PW6B95-D3(BJ)//ωB97X-D3(BJ) gives an intermediate of the gas-phase insertion RhCl(CO)2 + SiF2 → Rh(SiClF2)(CO)2 (singlet, with both the old and the new bonds) (remark: not checked against measurements) a ΔH_298 with respect to the isolated reactants of -211.8 kJ/mol.
r2SCAN+rVV10//rev-vdW-DF2 predicts that the reaction MoO2Cl2* → MoO2Cl* + Cl* on Mo(110) precovered with 10.7 H per nm² (1.12 nm² cell) (remark: the same calculation in rev-vdW-DF2 missed its lab check on clean surfaces' barriers) has an apparent activation energy relative to the gas-phase reactant of -3.98 eV and a ΔΔE_TS (covered − clean, each vs. gas phase) of 1.07 eV.
GGA-PBEsol predicts that Sr-substituted polar orthorhombic HfO₂ with Sr on 6.25% of cation sites and 3.12% of the O sites vacant to compensate it (cell relaxed to zero stress, single Hf₃₀Sr₂O₆₂ SQS, all units switched together via the tetragonal structure) (remark: not checked against measurements; the tetragonal structure is distorted) has a ΔEsw (switching barrier) of 64.2 meV per formula unit, an energy difference between the reversed and initial states at fixed dopant positions of 61.9 meV per formula unit and a Psp (half the switching charge along c) of 41.7 μC cm⁻².
r2SCAN-D4//ωB97X-D3(BJ) gives the gas-phase dissociation GaH2Me → GaH2 + CH3 (remark: not checked against measurements) a BDE at 0 K of 2.98 eV.
HSE06 + Boltzmann transport with a constant relaxation time predicts that CsCl-type RuHf (crystal structure from r2SCAN) (remark: the same calculation in r2SCAN missed its lab check on Hall coefficients for a constant mean free path) has a normal Hall coefficient at 295 K (low field, negative for n-type conduction) of 7.94 ×10⁻¹⁰ m³/C.
RPBE ΔSCF on r2SCAN+rVV10 geometries gives an S atom (bonded to H and C, and to Ru of the surface; donating an H bond to O) of intact adsorbed HexSH on Ru(0001) surface with a 1/4 ML p(2×2) oxygen adlayer in hcp hollow sites (adsorption density 0.99 nm⁻²) (remark: its lab check passed, but had no case like this) a S 2p3/2 BE (vs. EF, one-point calibration to experiment) of 163.36 eV.
r²SCAN predicts that Cl substituting for Ni at the metastable form of the coincidence interface of NiAl(110) with N-terminated wurtzite AlN(000-1) (substituting on the most compressed Ni site, one solute atom per 0.93 nm², matched at 8:11 surface cells, rotated by 12.4°, AlN strained by 3.7% and -2.7%) (remark: not checked against measurements; an idealized interface, with no sites tried inside the AlN; the clean interface may be only metastable; the solute relaxes over 1 Å off that site) has an E_seg vs. substitutional solute in bulk NiAl (E_seg < 0: segregation favored) of -2.28 eV.
LDA on r2SCAN+rVV10 geometries predicts that a polar o-phase (Pca21) HfO₂ (111) film with 5 layers of metal ions and vacuum on both sides (polarization along c, 1 OH⁻ adsorbed on the positive surface and 1 H⁺ on the negative surface per 45 Å² cell) (remark: not checked against measurements; sensitive to the arrangement of H) has an E_vac(P+ face) − E_vac(P− face) of 0.44 eV.
harmonic transition-state theory on optB88-vdW//rev-vdW-DF2 gives surface decomposition of SiBr₄* to SiBr₃* + Br* on the Si termination of tetragonal-phase MoSi₂(112) (remark: the same calculation in rev-vdW-DF2 missed its lab check on barriers) a log10 of the forward rate constant in s⁻¹ at 200 °C of 9.7, a log10 of the forward rate constant in s⁻¹ at 300 °C of 10.3, a log10 of the forward rate constant in s⁻¹ at 400 °C of 10.8, a log10 of the reverse rate constant in s⁻¹ at 300 °C, per site at unit coverages of -4.3 and a log10 of the fraction of gas-phase collisions with the surface that lead to reaction at 300 °C of -1.0.
r2SCAN+rVV10 gives imidazole adsorbed on amorphous Si3N4 with 4.3 NH2 and 4.3 NH per nm² (coverage 0.86 × 10¹⁴ cm⁻², molecular state) (remark: one small patch, and a learned potential made the glass; the surface is metastable, as it has a lower form) a total Bader charge summed over the adsorbate atoms, net of nuclear charge of -0.02 e and a vacuum level shift ΔE_vac due to adsorption of 0.49 eV.
LAK on r2SCAN geometries gives a Ga atom (bonded to 5 O at 1.83 to 2.19 Å) in non-crystalline In–Ga–Zn oxide with [In]:[Ga]:[Zn] = 2:2:1 (quenched sample no. 4, free of defects) (remark: such values missed their lab check; a learned potential made the glass; the sign means little, as η is near 1) a quadrupole interaction constant C_Q of the ⁷¹Ga nucleus of -11.9 MHz.
RPBE//rev-vdW-DF2 predicts that SiF adsorbed on the Si-terminated CoSi₂(111) surface (remark: the same calculation in rev-vdW-DF2 missed its lab check) has an E_form (ref. HF(g), SiH₄(g), H₂(g)) of -1.50 eV.